First-principles data

Crystal; Symmetry; Method; Remark; Energy difference ΔE with respect to the Cm phase [meV atom⁻¹]
tetragonal Sr4MgTi3O10; I-4m2, no. 119; GGA-PBE; doubtful: it includes the strain energy of another functional's geometry; 87.15